## TeO3 (R-3c), -1.6% uniaxial strain along [0001]
DD-PBE0 results
calculated E$_g$^dir: 3.348 eV